{"formula": "V2O5", "sg": "P4/nmm, #129", "xc": "r²SCAN+U", "magnetic moment [μB/atom]": 0.0}
{"formula": "Os3Tc", "sg": "P63/mmc, #194", "xc": "DFT-r2SCAN", "formation energy [eV/atom]": -0.1}
{"formula": "PbHg2Ti10B16", "sg": "P3m1, #156", "xc": "DFT-PBEsol", "density [g/cm³]": 6.97, "energy above competing phases [meV/atom]": 15, "states at Fermi level [per eV per atom]": 0.22}
{"formula": "GaTi2P3O12", "sg": "R-3c, #167", "xc": "DFT-HSE06", "calculated band gap [eV]": 3.6}